With r²SCAN, we obtain for Mo$_3$Rh$_2$O$_{12}$ (Pbcn, no. 60) an average volume per atom of 16 A^3/atom. With r²SCAN, we obtain for GaCu$_6$Pt (Fm-3m, no. 225) an average volume per atom of 12 A^3/atom. Calculations on TiPb$_3$O$_5$ (P2$_1$, no. 4) with r²SCAN yield an average volume per atom of 18 A^3/atom. With r2SCAN+rVV10, we obtain for AgNdCl$_4$ (P-1, no. 2) an average volume per atom of 26 A^3/atom. Calculations on CdCu$_2$GeTe$_3$Se (Cm, no. 8) with HSE06+D3 yield an average volume per atom of 26 A^3/atom. Calculations on YSiTe3 (R-3) with r2SCAN+rVV10 yield an average volume per atom of 33 A^3/atom. With r²SCAN, we obtain for Ta6MoN7 (P-6) an average volume per atom of 11 A^3/atom. With r2SCAN+rVV10, we obtain for Ti$_2$Ba$_{25}$Cs$_2$O$_{28}$ (I4mm, no. 107) an average volume per atom of 22 A^3/atom. With r²SCAN, we obtain for AlInSeS (Ima2, no. 46) an average volume per atom of 24 A^3/atom. Calculations on Cd$_6$Cs$_2$Te$_7$ (P4$_2$nm, no. 102) with r2SCAN+rVV10 yield an average volume per atom of 38 A^3/atom. Calculations on TeClF$_5$ (P1, no. 1) with r2SCAN+rVV10 yield an average volume per atom of 17 A^3/atom. With r2SCAN+rVV10, we obtain for Sn$_2$SiSe$_4$ (P2$_1$2$_1$2$_1$, no. 19) an average volume per atom of 28 A^3/atom. Calculations on AlZn$_{11}$Pt$_4$ (I4/mmm, no. 139) with PBEsol yield an average volume per atom of 14 A^3/atom. Calculations on Cu$_3$AgO$_4$ (Cmmm, no. 65) with r²SCAN yield an average volume per atom of 12 A^3/atom. Calculations on Ti$_3$SrBa$_2$O$_9$ (P-1, no. 2) with HSE06 yield an average volume per atom of 18 A^3/atom. With r²SCAN, we obtain for WNbY$_5$O$_{12}$ (C2, no. 5) an average volume per atom of 13 A^3/atom. Calculations on K2Zr2SnO7 (Pnma) with r²SCAN yield an average volume per atom of 15 A^3/atom. Calculations on Heusler Ni$_2$LiGe (spin-restricted) with r²SCAN yield an average volume per atom of 11 A^3/atom. Calculations on Al3VO6 (R-3) with r²SCAN yield an average volume per atom of 9 A^3/atom. With r²SCAN, we obtain for Zr3TaC4 (Pm-3m) an average volume per atom of 12 A^3/atom. Calculations on BiRe$_3$Zr$_4$Ba (P4/nmm, no. 129) with PBEsol yield an average volume per atom of 23 A^3/atom. With r²SCAN, we obtain for SnGa$_3$HgTa$_{12}$C$_8$ (P3m1, no. 156) an average volume per atom of 14 A^3/atom. With r²SCAN, we obtain for AlBe$_2$Zn$_2$LiS$_6$ (Pna2$_1$, no. 33) an average volume per atom of 18 A^3/atom. With r²SCAN, we obtain for Y$_3$LaO$_6$ (R3, no. 146) an average volume per atom of 15 A^3/atom. With r²SCAN, we obtain for CaGeSCl (P-3m1) an average volume per atom of 26 A^3/atom. Calculations on Be2GaPN4 (Pc) with r²SCAN yield an average volume per atom of 9 A^3/atom. With r2SCAN+rVV10, we obtain for Bi$_2$MnTeO$_{14}$Se$_2$ (P-31c, no. 163) an average volume per atom of 14 A^3/atom. With r²SCAN, we obtain for Al$_7$ZnIr$_8$ (Pm-3m, no. 221) an average volume per atom of 13 A^3/atom. Calculations on La4FeIr5 (Pbam) with r²SCAN yield an average volume per atom of 22 A^3/atom. With r²SCAN, we obtain for Ta$_2$Si$_3$As (P4/nmm, no. 129) an average volume per atom of 16 A^3/atom. Calculations on NaAlS2 (I-42d) with r²SCAN yield an average volume per atom of 23 A^3/atom. With r²SCAN, we obtain for RuZr$_5$N$_3$ (P4/mmm, no. 123) an average volume per atom of 14 A^3/atom.